{"formula": "Ru(10-11)-mediated cleavage of adsorbed cyclo[CH(O)CHCHCHCH] into surface-bound C5H5 and O fragments", "xc": "r2SCAN+rVV10//rev-vdW-DF2", "remark": "the same calculation in rev-vdW-DF2 missed its lab check", "activation barrier from the adsorbed reactant [eV]": 0.62}
{"formula": "decomposition of surface-bound CH3NH2 to surface-bound CH2NH2 and hydrogen adatom on Mo(110)", "xc": "r2SCAN+rVV10//rev-vdW-DF2", "remark": "the same calculation in rev-vdW-DF2 missed its lab check", "activation barrier from the adsorbed reactant [eV]": 0.72, "energy of the transition state relative to the gas-phase reactant [eV]": -0.67}